* cubic Hf3N4 (space group I-43d), neutral N interstitial, 28-atom cell, N-rich: PBEsol formation energy 4.16 eV